Simulation summary

interstitial F at the TiC(111)/4H-SiC(000-1) interface, 3.05×10¹⁴ cm⁻² by hybrid DFT (HSE06) (remark: the cell has a built-in field; a lone dopant may differ; an idealized interface; the same calculation in r2SCAN failed its lab check on Si and Ge) -> electron Schottky barrier height 1.17 eV, valence-band Schottky barrier 1.97 eV
HfSe<sub>2</sub> monolayer/Ti (10-10) interface by r²SCAN+rVV10 with HSE06 band edges (remark: the sheet didn't stay whole; this method failed a lab check: a barrier's change between two contacts, against spectra) -> Schottky barrier height for electrons 0.472 eV, Schottky barrier height for holes 0.664 eV
H as an interstitial at the interface of Y3Si5(0001) on Si(111), 1.3×10¹⁴ per cm² by hybrid DFT (HSE06) (remark: an idealized interface; the same calculation in r2SCAN failed its lab check) -> electron Schottky barrier height 0.18 eV, valence-band Schottky barrier 0.97 eV
boron replacing germanium or silicon at the interface of NiSi<sub>0.5</sub>Ge<sub>0.5</sub>(010) on Si<sub>0.5</sub>Ge<sub>0.5</sub>(001), 1.62×10¹⁴ cm⁻² by hybrid DFT (HSE06) (remark: an idealized interface; the same calculation in r2SCAN failed its lab check) -> electron Schottky barrier height 0.82 eV, valence-band Schottky barrier 0.10 eV
Si (001)/Zr<sub>2</sub>Si interface, with segregated Pt by r²SCAN with HSE06 band edges (remark: this method failed its lab check) -> Schottky barrier height for electrons 0.45 eV, Schottky barrier height for holes 0.67 eV
Sc<sub>3</sub>InN (110) (Pm-3m)/SiSe<sub>2</sub> (010) (Ibam) Schottky contact by r²SCAN+rVV10 with HSE06 band edges (remark: this method failed a lab check: a barrier's change between two metals on one substrate) -> Schottky barrier height for electrons 0.76 eV, Schottky barrier height for holes 1.90 eV
NbN (100) (Fm-3m)/CuAlTe<sub>2</sub> (001) (I-42d) Schottky contact by r²SCAN+rVV10 with HSE06 band edges (remark: this method failed a lab check: a barrier's change between two metals on one substrate) -> Schottky barrier height for electrons 1.06 eV, Schottky barrier height for holes 1.05 eV
ZnO (0001)/HfMo<sub>2</sub> interface by r²SCAN with HSE06 band edges (remark: this method failed its lab check) -> Schottky barrier height for electrons -0.04 eV, Schottky barrier height for holes 2.54 eV